With r2SCAN+rVV10 with HSE06 band edges, we obtain for tetragonal WSi<sub>2</sub>(001) on tetragonal SrO<sub>2</sub>(001) (remark: this method failed a lab check: a barrier's change between two metals on one substrate) a Schottky barrier to the conduction band of 3.87 eV and a Schottky barrier to the valence band of 0.833 eV.
With r2SCAN+rVV10, we obtain for a film of orthorhombic La<sub>3</sub>TaO<sub>7</sub>(001) on cubic BeTe(100) a work of separation per unit area of 1.64 J/m², a shortest nearest-neighbour distance across the interface of 1.52 Å and an interface dipole barrier of -3.74 eV.
With r2SCAN+rVV10, we obtain for Fm-3m Ag(110) on Pbcm TlF(001), fit 3 (remark: this method failed a lab check: work of separation) a work of separation per unit area of 0.689 J/m².
With an estimate of the branch point (r2SCAN), we obtain for Ca3AsBr3 in Pm-3m a branch-point energy relative to the valence band maximum of 0.47 eV.
With r2SCAN+rVV10, we obtain for Fm-3m Yb(100) on Fm-3m Au(100), fit 2 a work of separation per unit area of 4.39 J/m², a shortest nearest-neighbour distance across the interface of 2.78 Å and a work function difference (Yb minus Au) of -2.52 eV.
With r2SCAN+rVV10, we obtain for Cmc21 Ca3Ti2O7(100) on R-3m SmSI(0001) a work of separation per unit area of 0.269 J/m², a shortest nearest-neighbour distance across the interface of 3.30 Å and an interface dipole barrier of -0.00371 eV.
With r2SCAN+rVV10, we obtain for Pm-3m HoHg(110) on F-43m YNiBi(110) a shortest nearest-neighbour distance across the interface of 2.73 Å and an interface dipole barrier of 0.255 eV.
With an estimate of the branch point (r2SCAN+rVV10), we obtain for tetragonal Al<sub>2</sub>SbAs in I-42d, no. 122 a branch-point energy relative to the valence band maximum of 0.52 eV.
Calculations on a film of tetragonal Cu<sub>2</sub>HgGeS<sub>4</sub>(110) on cubic MgO(100) with r2SCAN+rVV10 yield a work of separation per unit area of 0.361 J/m², a shortest nearest-neighbour distance across the interface of 1.96 Å and an interface dipole barrier of 0.959 eV.
With r2SCAN+rVV10, we obtain for a film of cubic ScF<sub>3</sub>(110) on trigonal SrZn<sub>2</sub>As<sub>2</sub>(0001) a work of separation per unit area of 0.519 J/m², a shortest nearest-neighbour distance across the interface of 1.99 Å and an interface dipole barrier of 1.94 eV.
With r2SCAN+rVV10, we obtain for a film of rhombohedral LaAlO<sub>3</sub>(10-14) on orthorhombic Sb<sub>2</sub>S<sub>3</sub>(100) a work of separation per unit area of 0.700 J/m², a shortest nearest-neighbour distance across the interface of 2.22 Å and an interface dipole barrier of -0.358 eV.
Calculations on a film of cubic Nb<sub>3</sub>Sn(100) on cubic Y<sub>2</sub>Ti<sub>2</sub>O<sub>7</sub>(100) with r2SCAN+rVV10 yield a shortest nearest-neighbour distance across the interface of 2.05 Å and an interface dipole barrier of 0.440 eV.
Calculations on fluorite-type CoSi<sub>2</sub> in Fm-3m, no. 225 with r2SCAN meta-GGA yield a net spin moment of 0.00 μB/atom.
With r2SCAN meta-GGA, we obtain for triclinic Mg<sub>4</sub>TiN<sub>4</sub> (magnesium titanium nitride) in P-1, no. 2 a volume per atom of 11.9 Å³ per atom.
Calculations on Fm-3m Cu(111) on P-3m1 BaMg2P2(0001) with r2SCAN+rVV10 with HSE06 band edges (remark: this method failed a lab check: a barrier's change between two metals on one substrate) yield a Schottky barrier to the conduction band of 0.353 eV and a Schottky barrier to the valence band of 1.40 eV.
With r2SCAN+rVV10, we obtain for a film of rhombohedral LaCuO<sub>3</sub>(01-12) on hexagonal GaN(11-20) (remark: this method failed a lab check: work of separation) a work of separation per unit area of 2.82 J/m².
With an estimate of the branch point (r2SCAN), we obtain for zincblende ZnS a branch-point energy relative to the valence band maximum of 1.56 eV.
With r2SCAN+rVV10 with HSE06 band edges, we obtain for a rhombohedral Bi<sub>2</sub>Se<sub>3</sub>(0001)/monoclinic Te<sub>2</sub>O<sub>5</sub>(001) heterostructure a band offset VBM(Bi<sub>2</sub>Se<sub>3</sub>) − VBM(Te<sub>2</sub>O<sub>5</sub>) of 2.33 eV and a band offset CBM(Bi<sub>2</sub>Se<sub>3</sub>) − CBM(Te<sub>2</sub>O<sub>5</sub>) of -0.782 eV.
Calculations on a film of cubic Cu(110) on rhombohedral Ge<sub>4</sub>As<sub>2</sub>Te<sub>7</sub>(0001) with r2SCAN+rVV10 (remark: this method failed a lab check: work of separation) yield a work of separation per unit area of 1.43 J/m².
With r2SCAN+rVV10, we obtain for orthorhombic MgZn<sub>2</sub>S<sub>3</sub> (magnesium zinc sulfide) in Cmc2<sub>1</sub>, no. 36 a computed band gap of 3.24 eV.
Calculations on Fm-3m HfC(100) on Pmc21 ScAlN2(110) [wurtzite (10-10)], fit 2 with r2SCAN+rVV10 (remark: this method failed a lab check: work of separation) yield a work of separation per unit area of 1.61 J/m².
Calculations on Mo9Ni7P6 in P-1 with r2SCAN meta-GGA yield a volume per atom of 12.6 Å³ per atom.
Calculations on orthorhombic BaPd(010) on tetragonal Ga<sub>2</sub>AsP(100) [zincblende (110)], fit 2 with r2SCAN+rVV10 with HSE06 band edges (remark: this method failed a lab check: a barrier's change between two metals on one substrate) yield a Schottky barrier to the conduction band of 0.855 eV and a Schottky barrier to the valence band of 0.905 eV.
Calculations on the In<sub>0.0625</sub>Ga<sub>0.9375</sub>Sb/InAs interface, strained to InAs (001) with HSE06 with spin–orbit coupling yield a band offset CBM(InAs) − CBM(In<sub>0.0625</sub>Ga<sub>0.9375</sub>Sb) of -0.845 eV, a band offset VBM(In<sub>0.0625</sub>Ga<sub>0.9375</sub>Sb) − VBM(InAs) of 0.628 eV, a computed band gap E<sub>g</sub> of In<sub>0.0625</sub>Ga<sub>0.9375</sub>Sb of 0.516 eV and a computed band gap E<sub>g</sub> of InAs of 0.300 eV.